Task: estimate the r²SCAN result for tetragonal Pd$_2$PtZn (#123).
Answer: distance between the nearest palladium and zinc atoms 2.60 Å and distance between the nearest palladium and platinum atoms 2.81 Å

Task: estimate the r²SCAN result for orthorhombic Zr$_6$NbIr$_5$ (#65).
Answer: abs. cross section per particle volume (small sphere in water, 400–700 nm) 14 μm²/μm³ and abs. cross section per particle volume (small sphere in water, 700–1350 nm) 4.0 μm²/μm³

Q: What does r²SCAN give for Ba3In3Ga2 (P63/mmc)?
A: The distance between the nearest indium and gallium atoms is 2.88 Å and the distance between the nearest barium and gallium atoms is 3.38 Å.

Task: estimate the r²SCAN result for MnPdRh2S8 (P2/m).
Answer: electron occupation of the 3d subshell per manganese atom 5.3, occupied Mn 3d band centre relative to E$_F$ -3.47 eV, electron occupation of the 4d subshell per palladium atom 9.0, occupied Pd 4d band centre relative to E$_F$ -3.34 eV, electron occupation of the 4d subshell per rhodium atom 8.0 and occupied Rh 4d band centre relative to E$_F$ -3.37 eV